DFT results

| formula | symmetry | system | functional | Seebeck coefficient (1e+18 cm⁻³ doping, 600 K) [uV/K] | Seebeck coefficient (1e+19 cm⁻³ doping, 600 K) [uV/K] | Seebeck coefficient (1e+20 cm⁻³ doping, 600 K) [uV/K] | Seebeck coefficient (1e+21 cm⁻³ doping, 600 K) [uV/K] |
|---|---|---|---|---|---|---|---|
| rhombohedral La2GeI2 | R-3m | mobile electrons | HSE06+SOC | -537 | -437 | -240 | -63 |